Relaxed structures from a DFT study of interstitial Cu at the Cd core of the Frank partial of interstitial type in CdTe (F-43m)

They can include metastable forms and reference structures, such as a clean host or a free molecule. Learned potentials proposed many of the starting structures, and made any amorphous part.

The defect in the dipole's cell (Cd312CuTe312, charge +1), relaxed in r2SCAN:
625
Lattice="24.1519 -24.6526 0.0031 23.9229 24.6526 -0.1369 0 0 18.5481" pbc="T T T"
Te 36.081 -5.123 -0.051
Te 31.032 -0.503 -0.053
Cd 41.628 2.22 -0.103
Te 25.317 3.313 -0.057
Cd 28.033 4.24 -0.065
Te 41.386 5.027 -0.13
Cd 35.902 5.112 -0.09
Te 19.867 7.137 -0.062
Te 28.044 7.094 -0.087
Cd 22.59 8.012 -0.076
Cd 30.709 8.123 -0.101
Cd 38.512 9.303 -0.118
Te 22.676 10.864 -0.092
Te 30.763 10.991 -0.113
Te 14.636 11.638 -0.054
Cd 25.369 11.793 -0.102
Cd 17.412 12.188 -0.075
Cd 33.291 12.338 -0.12
Cd 28.078 15.628 -0.122
Cd 27.925 -18.438 -0.023
Te 27.925 -15.62 -0.023
Cd 30.615 -14.769 -0.021
Te 14.696 -12.521 0.018
Te 30.626 -11.951 -0.029
Te 22.642 -11.829 -0.023
Cd 33.395 -11.358 -0.032
Cd 17.267 -11.254 -0.002
Cd 25.312 -10.843 -0.03
Te 9.508 -9.48 0.008
Te 33.356 -8.502 -0.041
Te 17.369 -8.411 -0.004
Cd 12.057 -8.163 0.029
Te 25.361 -8.001 -0.034
Cd 36.139 -7.999 -0.048
Cd 19.947 -7.163 -0.021
Cd 28.065 -7.09 -0.039
Cd 6.766 -5.111 0.019
Te 19.98 -4.303 -0.022
Te 28.154 -4.234 -0.043
Cd 30.898 -3.399 -0.05
Cd 22.655 -3.305 -0.032
Te 6.706 -2.292 0.004
Te 22.643 -0.447 -0.039
Cd 17.062 0.308 -0.029
Cd 25.365 0.459 -0.035
Te 17.021 3.323 0.019
Cd 19.747 4.253 -0.037
Te 11.857 8.551 0.024
Cd 14.697 8.767 -0.033
Te 12.228 -5.338 0.055
Cd 11.825 5.793 0.297
Cd 37.628 1.699 1.233
Cd 40.415 -1.439 2.045
Te 8.069 1.548 2.012
Te 43.057 -2.35 2.127
Cd 13.665 -1.028 2.096
Te 40.221 -5.784 2.173
Cd 42.982 -5.162 2.187
Te 16.015 -4.682 2.24
Cd 8.054 -1.249 2.233
Te 35.161 -0.847 2.171
Cd 29.564 0.435 2.25
Te 40.297 1.359 2.213
Cd 5.365 2.385 2.185
Cd 45.503 2.393 2.156
Te 29.459 3.302 2.244
Te 12.863 4.107 2.238
Cd 32.134 4.311 2.235
Te 37.373 4.374 2.197
Cd 39.903 5.7 2.162
Te 23.963 7.079 2.245
Te 32.108 7.202 2.211
Cd 26.665 8.02 2.235
Cd 34.562 8.697 2.182
Te 26.729 10.868 2.218
Te 18.643 11.078 2.244
Te 34.692 11.536 2.193
Cd 21.373 11.862 2.23
Cd 29.393 11.896 2.209
Te 21.41 14.699 2.212
Te 29.456 14.747 2.196
Cd 24.101 15.598 2.203
Cd 16.082 16.047 2.211
Cd 32.044 15.956 2.2
Te 24.103 18.431 2.185
Cd 26.756 19.41 2.186
Cd 24.118 23.218 2.169
Te 24.205 -23.264 2.285
Te 21.387 -19.447 2.305
Cd 24.014 -18.423 2.299
Te 16.008 -16.125 2.318
Te 31.923 -15.757 2.285
Te 23.964 -15.598 2.297
Cd 18.599 -14.925 2.309
Cd 26.622 -14.629 2.289
Te 34.687 -12.359 2.309
Te 18.66 -12.089 2.308
Te 26.642 -11.798 2.29
Cd 13.295 -11.749 2.34
Cd 21.271 -10.933 2.295
Cd 29.343 -10.92 2.286
Te 37.431 -9.065 2.273
Te 21.325 -8.084 2.292
Te 29.386 -8.081 2.28
Cd 15.951 -7.539 2.283
Cd 32.138 -7.342 2.271
Cd 23.994 -7.078 2.285
Te 8.224 -5.867 2.314
Te 32.198 -4.461 2.269
Te 24.056 -4.226 2.276
Cd 34.993 -3.841 2.262
Cd 18.571 -3.398 2.297
Cd 26.763 -3.306 2.271
Te 2.832 -2.407 2.325
Te 18.519 -0.512 2.294
Te 26.823 -0.45 2.262
Cd 21.223 0.471 2.275
Te 21.171 3.333 2.279
Cd 23.907 4.227 2.264
Cd 15.65 4.586 2.262
Te 5.048 5.199 2.276
Cd 7.695 6.087 2.282
Te 15.841 7.505 2.274
Cd 18.593 8.218 2.258
Cd 13.344 12.722 2.268
Te 13.434 -8.914 2.365
Cd 10.801 -4.607 2.369
Cd 10.537 9.469 2.374
Te 10.87 -1.768 2.461
Cd 37.085 -0.029 4.233
Te 39.063 -2.075 4.442
Cd 11.78 5.467 4.446
Cd 38.92 -4.872 4.522
Cd 44.348 -1.428 4.45
Cd 33.685 0.419 4.537
Te 4 1.434 4.49
Te 44.259 1.382 4.464
Cd 8.964 2.353 4.542
Te 33.566 3.345 4.546
Cd 35.893 5.059 4.525
Te 41.373 5.066 4.483
Te 28.054 7.087 4.548
Te 35.98 7.906 4.483
Cd 30.722 8.116 4.536
Cd 38.508 9.274 4.49
Te 22.68 10.864 4.549
Te 30.767 10.984 4.527
Cd 25.372 11.798 4.536
Cd 33.304 12.318 4.524
Te 25.427 14.641 4.521
Te 17.362 15.003 4.534
Cd 28.089 15.64 4.514
Cd 20.111 15.695 4.528
Te 20.12 18.517 4.504
Te 28.105 18.48 4.496
Cd 22.804 19.41 4.501
Te 22.83 22.241 4.474
Cd 25.504 -22.248 4.561
Te 25.297 -19.422 4.609
Cd 20.069 -18.53 4.625
Cd 27.935 -18.449 4.599
Te 20.005 -15.719 4.628
Te 27.921 -15.627 4.6
Cd 30.606 -14.77 4.584
Cd 22.637 -14.657 4.617
Te 14.708 -12.543 4.639
Te 30.627 -11.95 4.6
Te 22.638 -11.825 4.617
Cd 33.388 -11.32 4.622
Cd 17.261 -11.235 4.612
Cd 25.309 -10.848 4.61
Te 33.356 -8.475 4.597
Te 17.352 -8.39 4.598
Te 25.353 -8.006 4.605
Cd 36.138 -7.966 4.588
Cd 19.944 -7.177 4.608
Cd 28.057 -7.103 4.6
Cd 6.795 -5.079 4.61
Te 36.093 -5.082 4.6
Te 19.99 -4.316 4.594
Te 28.131 -4.249 4.593
Cd 14.695 -3.935 4.631
Cd 30.874 -3.433 4.587
Cd 22.662 -3.305 4.589
Te 6.827 -2.249 4.578
Cd 4.141 -1.385 4.617
Te 30.968 -0.537 4.572
Te 22.662 -0.448 4.579
Cd 17.109 0.403 4.618
Cd 25.388 0.457 4.574
Cd 41.609 2.272 4.552
Te 25.328 3.31 4.577
Te 16.974 3.361 4.58
Cd 28.045 4.232 4.563
Cd 19.728 4.252 4.588
Te 8.972 5.159 4.605
Te 19.865 7.136 4.578
Cd 22.59 8.011 4.565
Te 11.84 8.312 4.627
Cd 14.647 8.732 4.578
Te 14.6 11.598 4.589
Cd 17.377 12.167 4.556
Te 9.51 -9.495 4.659
Cd 12.033 -8.121 4.684
Te 14.586 -1.077 4.683
Te 12.142 -5.287 4.756
Te 11.708 1.753 4.941
Cd 11.545 -1.105 5.088
Cd 37.715 1.988 5.858
Cd 40.51 -1.385 6.749
Te 40.235 -5.819 6.846
Cd 42.988 -5.162 6.831
Te 43.118 -2.354 6.8
Te 7.669 1.39 6.808
Cd 45.538 2.37 6.767
Cd 39.983 5.79 6.809
Te 32.115 7.173 6.85
Cd 34.584 8.649 6.821
Te 34.704 11.494 6.833
Cd 29.391 11.892 6.843
Te 21.405 14.701 6.848
Te 29.449 14.743 6.836
Cd 24.098 15.6 6.836
Cd 32.028 15.966 6.831
Te 24.112 18.435 6.817
Cd 26.769 19.417 6.81
Cd 24.124 23.234 6.776
Te 24.262 -23.245 6.897
Te 21.384 -19.466 6.938
Te 29.202 -19.408 6.929
Cd 24.008 -18.438 6.924
Te 31.905 -15.716 6.915
Te 23.965 -15.612 6.931
Cd 18.613 -14.883 6.941
Cd 26.627 -14.653 6.925
Te 34.689 -12.401 6.919
Te 18.65 -12.053 6.939
Te 26.63 -11.822 6.926
Cd 29.331 -10.956 6.923
Cd 21.269 -10.923 6.935
Te 37.422 -9.059 6.907
Te 21.315 -8.076 6.931
Te 29.358 -8.117 6.919
Cd 15.98 -7.607 6.944
Cd 32.105 -7.385 6.921
Cd 23.986 -7.077 6.921
Te 16.1 -4.756 6.929
Te 32.132 -4.517 6.914
Te 24.035 -4.226 6.915
Cd 34.917 -3.897 6.942
Cd 18.616 -3.386 6.912
Cd 26.743 -3.315 6.908
Te 2.846 -2.396 6.915
Te 34.849 -0.945 6.931
Te 18.561 -0.507 6.912
Te 26.792 -0.46 6.9
Cd 29.529 0.422 6.887
Cd 21.253 0.474 6.895
Te 40.353 1.404 6.884
Cd 5.063 2.435 6.89
Te 21.164 3.336 6.904
Te 29.45 3.288 6.882
Cd 23.901 4.225 6.89
Cd 32.133 4.277 6.871
Te 37.4 4.565 6.878
Cd 7.712 6.145 6.912
Te 23.968 7.077 6.88
Te 15.816 7.489 6.911
Cd 26.669 8.015 6.865
Cd 18.586 8.216 6.894
Cd 10.538 9.406 6.916
Te 26.729 10.864 6.854
Te 18.633 11.074 6.877
Cd 21.366 11.861 6.864
Cd 13.335 12.729 6.908
Cd 16.081 16.014 6.862
Te 16.014 -16.055 6.958
Cd 13.301 -11.781 6.954
Te 13.448 -8.947 6.974
Te 8.164 -5.858 6.96
Cd 8.071 -1.422 6.966
Cd 15.911 4.536 6.971
Cd 10.696 -4.533 7.09
Te 12.981 4.717 7.101
Te 10.747 -1.763 7.605
Te 12.012 2.136 7.647
Cd 37.028 -0.055 8.557
Te 14.546 -0.918 8.822
Cd 9.212 2.518 8.811
Te 39.013 -2.052 9.05
Cd 44.401 -1.429 9.126
Te 44.312 1.383 9.107
Te 41.397 5.081 9.136
Cd 38.497 9.284 9.139
Cd 33.301 12.32 9.14
Te 28.07 18.467 9.142
Cd 22.819 19.416 9.136
Te 22.878 22.246 9.113
Te 25.281 -19.415 9.25
Cd 27.92 -18.443 9.249
Te 27.923 -15.625 9.25
Cd 22.644 -14.661 9.25
Te 30.627 -11.957 9.244
Cd 33.396 -11.363 9.242
Cd 25.306 -10.856 9.244
Te 33.355 -8.509 9.232
Te 25.34 -8.016 9.24
Cd 36.131 -7.971 9.232
Cd 28.042 -7.12 9.237
Cd 38.891 -4.855 9.151
Te 19.975 -4.305 9.249
Te 28.1 -4.269 9.23
Cd 14.675 -3.762 9.159
Cd 30.837 -3.452 9.232
Cd 22.65 -3.309 9.237
Te 30.858 -0.56 9.249
Te 22.639 -0.451 9.226
Cd 17.065 0.304 9.242
Cd 25.363 0.453 9.216
Te 3.918 1.42 9.239
Cd 41.68 2.287 9.204
Te 25.315 3.307 9.21
Te 33.526 3.281 9.201
Cd 28.031 4.226 9.196
Cd 19.748 4.252 9.234
Cd 35.78 5.029 9.174
Te 9.053 5.258 9.222
Te 19.866 7.137 9.212
Te 28.05 7.083 9.182
Te 35.977 7.874 9.159
Cd 22.589 8.011 9.196
Cd 30.718 8.109 9.16
Cd 14.694 8.767 9.241
Te 22.673 10.864 9.184
Te 30.768 10.979 9.158
Te 14.635 11.638 9.219
Cd 25.365 11.794 9.17
Cd 17.413 12.186 9.203
Te 25.412 14.636 9.158
Te 17.384 15.018 9.185
Cd 28.073 15.63 9.151
Cd 20.129 15.715 9.169
Te 20.131 18.537 9.153
Cd 25.436 -22.24 9.259
Cd 20.095 -18.518 9.262
Te 20.009 -15.71 9.258
Cd 30.614 -14.774 9.252
Te 14.687 -12.533 9.289
Te 22.636 -11.83 9.251
Cd 17.255 -11.259 9.268
Te 9.514 -9.496 9.277
Te 17.364 -8.414 9.268
Cd 12.061 -8.172 9.299
Cd 19.942 -7.166 9.25
Te 12.231 -5.345 9.326
Cd 6.762 -5.109 9.291
Te 36.071 -5.089 9.265
Te 6.697 -2.29 9.28
Cd 4.032 -1.401 9.271
Cd 33.581 0.288 9.274
Te 17.022 3.32 9.292
Te 11.855 8.553 9.298
Cd 11.823 5.795 9.57
Cd 37.71 2.055 10.041
Te 8.069 1.549 11.286
Te 43.049 -2.318 11.425
Cd 40.432 -1.319 11.36
Cd 13.668 -1.028 11.367
Cd 45.5 2.382 11.45
Cd 34.543 8.69 11.447
Te 37.43 -9.062 11.541
Cd 32.117 -7.379 11.547
Te 40.221 -5.795 11.478
Cd 42.972 -5.133 11.464
Te 16.015 -4.685 11.515
Te 32.142 -4.507 11.546
Cd 8.056 -1.249 11.504
Te 26.752 -0.469 11.548
Cd 21.226 0.467 11.545
Te 40.233 1.464 11.464
Cd 5.365 2.385 11.459
Te 29.429 3.294 11.524
Te 12.863 4.109 11.511
Cd 23.905 4.221 11.533
Cd 32.11 4.286 11.5
Te 37.395 4.517 11.54
Cd 15.652 4.585 11.535
Te 5.046 5.199 11.549
Cd 39.997 5.789 11.456
Te 23.963 7.074 11.515
Te 32.099 7.182 11.487
Te 15.842 7.504 11.547
Cd 26.664 8.015 11.498
Cd 18.594 8.22 11.532
Te 26.729 10.864 11.486
Te 18.642 11.081 11.525
Te 34.691 11.527 11.466
Cd 21.371 11.866 11.506
Cd 29.391 11.896 11.471
Cd 13.342 12.724 11.539
Te 21.406 14.705 11.491
Te 29.457 14.747 11.464
Cd 24.098 15.602 11.479
Cd 16.084 16.035 11.502
Cd 32.045 15.956 11.46
Te 24.098 18.435 11.465
Cd 26.753 19.412 11.462
Cd 24.099 23.215 11.463
Te 24.203 -23.265 11.57
Te 21.391 -19.455 11.584
Cd 24.018 -18.43 11.575
Te 16.01 -16.06 11.596
Te 31.922 -15.757 11.561
Te 23.962 -15.605 11.573
Cd 18.619 -14.9 11.581
Cd 26.621 -14.64 11.564
Te 34.686 -12.359 11.586
Te 18.656 -12.071 11.584
Cd 13.296 -11.757 11.614
Te 26.633 -11.811 11.565
Cd 21.27 -10.929 11.57
Cd 29.335 -10.941 11.561
Te 13.434 -8.921 11.639
Te 21.314 -8.083 11.567
Te 29.365 -8.105 11.555
Cd 15.951 -7.542 11.558
Cd 23.984 -7.086 11.562
Te 8.226 -5.867 11.582
Cd 10.804 -4.608 11.639
Te 24.031 -4.236 11.553
Cd 34.908 -3.788 11.574
Cd 18.571 -3.401 11.571
Cd 26.736 -3.325 11.551
Te 2.817 -2.405 11.608
Te 34.99 -0.869 11.608
Te 18.52 -0.515 11.567
Cd 29.469 0.43 11.559
Te 21.17 3.329 11.551
Cd 7.693 6.088 11.555
Cd 10.536 9.469 11.649
Te 10.872 -1.769 11.731
Cd 37.548 2.369 13.634
Te 39.097 -2.051 13.747
Cd 11.781 5.469 13.72
Cd 25.508 -22.246 13.841
Cd 38.896 -4.854 13.805
Te 6.829 -2.25 13.848
Cd 44.305 -1.433 13.779
Cd 36.96 -0.25 13.805
Cd 33.554 0.287 13.843
Te 4.003 1.435 13.766
Te 44.241 1.383 13.761
Cd 41.613 2.315 13.763
Cd 8.967 2.354 13.815
Te 33.519 3.303 13.824
Cd 28.025 4.235 13.842
Te 41.394 5.101 13.788
Te 28.043 7.09 13.82
Cd 22.592 8.009 13.836
Te 35.958 7.951 13.785
Cd 30.706 8.125 13.798
Cd 38.529 9.283 13.795
Te 22.682 10.862 13.82
Te 30.761 10.991 13.793
Cd 25.374 11.796 13.806
Cd 17.377 12.175 13.837
Cd 33.293 12.333 13.783
Te 25.43 14.64 13.791
Te 17.361 15.013 13.83
Cd 28.091 15.639 13.784
Cd 20.108 15.711 13.804
Te 20.11 18.535 13.782
Te 28.108 18.479 13.768
Cd 22.798 19.416 13.782
Te 22.797 22.248 13.769
Te 25.301 -19.42 13.887
Cd 20.104 -18.516 13.907
Cd 27.939 -18.447 13.874
Te 20.008 -15.709 13.903
Te 27.922 -15.627 13.877
Cd 30.607 -14.77 13.861
Cd 22.643 -14.654 13.893
Te 14.701 -12.537 13.925
Te 30.628 -11.95 13.878
Te 22.636 -11.824 13.891
Cd 33.389 -11.321 13.902
Cd 17.258 -11.234 13.896
Cd 25.307 -10.853 13.885
Te 9.507 -9.483 13.925
Te 33.357 -8.477 13.876
Te 17.348 -8.389 13.877
Te 25.345 -8.013 13.881
Cd 36.138 -7.967 13.857
Cd 19.94 -7.179 13.888
Cd 28.048 -7.117 13.877
Cd 6.799 -5.08 13.88
Te 36.081 -5.083 13.857
Te 19.984 -4.318 13.873
Te 28.104 -4.265 13.873
Cd 14.697 -3.934 13.905
Cd 30.844 -3.456 13.863
Cd 22.656 -3.31 13.873
Cd 4.145 -1.384 13.889
Te 30.847 -0.559 13.89
Te 22.644 -0.453 13.863
Cd 17.111 0.403 13.891
Cd 25.364 0.456 13.875
Te 25.314 3.309 13.856
Te 16.975 3.36 13.854
Cd 19.73 4.25 13.862
Te 8.973 5.16 13.878
Cd 35.691 5.161 13.856
Te 19.867 7.135 13.851
Te 11.841 8.314 13.902
Cd 14.649 8.732 13.85
Te 14.602 11.599 13.858
Cd 12.034 -8.119 13.955
Te 12.143 -5.285 14.027
Te 14.588 -1.077 13.954
Te 11.711 1.756 14.212
Cd 11.548 -1.103 14.357
Te 40.211 -5.772 16.144
Cd 42.973 -5.151 16.108
Te 43.023 -2.337 16.114
Te 7.673 1.39 16.081
Te 40.32 1.401 16.095
Cd 45.536 2.376 16.058
Cd 32.105 4.315 16.127
Te 37.378 4.437 16.068
Cd 39.948 5.736 16.117
Te 32.094 7.205 16.119
Cd 26.666 8.02 16.14
Cd 34.538 8.708 16.112
Te 26.728 10.867 16.127
Te 34.685 11.541 16.106
Cd 21.369 11.86 16.135
Cd 29.39 11.896 16.115
Te 21.41 14.7 16.115
Te 29.45 14.746 16.107
Cd 24.104 15.598 16.107
Cd 32.029 15.97 16.103
Te 24.117 18.433 16.087
Cd 26.775 19.415 16.083
Cd 24.13 23.236 16.05
Te 24.259 -23.243 16.173
Te 21.395 -19.461 16.223
Te 29.206 -19.405 16.205
Cd 24.018 -18.431 16.204
Te 31.907 -15.714 16.192
Te 23.969 -15.605 16.208
Cd 18.602 -14.901 16.22
Cd 26.631 -14.644 16.202
Te 34.693 -12.399 16.197
Te 18.648 -12.067 16.215
Cd 13.298 -11.768 16.241
Te 26.638 -11.812 16.202
Cd 21.266 -10.929 16.212
Cd 29.339 -10.939 16.198
Te 37.426 -9.065 16.172
Te 21.316 -8.08 16.208
Te 29.377 -8.098 16.194
Cd 15.98 -7.602 16.224
Cd 32.126 -7.353 16.197
Cd 23.987 -7.077 16.2
Te 8.166 -5.854 16.231
Te 16.098 -4.752 16.206
Te 32.173 -4.48 16.179
Te 24.039 -4.226 16.196
Cd 34.962 -3.848 16.194
Cd 18.615 -3.385 16.191
Cd 26.747 -3.312 16.197
Te 2.849 -2.397 16.186
Cd 8.075 -1.423 16.236
Cd 40.385 -1.4 16.185
Te 35.13 -0.896 16.176
Te 18.557 -0.506 16.19
Te 26.782 -0.456 16.198
Cd 29.511 0.438 16.233
Cd 21.247 0.475 16.181
Cd 5.069 2.438 16.163
Te 21.162 3.337 16.182
Te 29.435 3.303 16.163
Cd 23.897 4.227 16.173
Cd 15.911 4.537 16.244
Cd 7.715 6.146 16.187
Te 23.965 7.078 16.155
Te 15.817 7.49 16.184
Cd 18.588 8.215 16.167
Cd 10.54 9.408 16.192
Te 18.636 11.073 16.151
Cd 13.34 12.725 16.178
Cd 16.075 16.056 16.151
Te 16.008 -16.097 16.25
Te 13.444 -8.937 16.252
Cd 10.697 -4.53 16.362
Te 12.982 4.717 16.375
Te 10.752 -1.76 16.875
Te 12.014 2.135 16.919
Cd 37.6 1.664 16.951
Te 14.543 -0.913 18.099
Cd 9.214 2.517 18.085
Cd 38.888 -4.712 18.437
Cd 14.672 -3.757 18.436
Te 38.719 -1.904 18.392
Cd 44.407 -1.429 18.389
Cu 36.577 -0.25 18.396
Cd 33.75 0.511 18.424
Te 44.294 1.381 18.38
Te 33.561 3.409 18.441
Te 35.98 7.94 18.407
Te 25.417 14.635 18.431
Cd 20.135 15.71 18.437
Te 20.136 18.529 18.414
Te 28.075 18.465 18.415
Cd 22.822 19.411 18.405
Te 22.88 22.241 18.378
Cd 25.443 -22.236 18.529
Te 25.288 -19.412 18.528
Cd 20.067 -18.531 18.535
Te 20.002 -15.72 18.534
Cd 22.637 -14.662 18.525
Cd 4.044 -1.4 18.538
Te 3.924 1.42 18.51
Te 9.055 5.256 18.497
Te 17.387 15.021 18.452
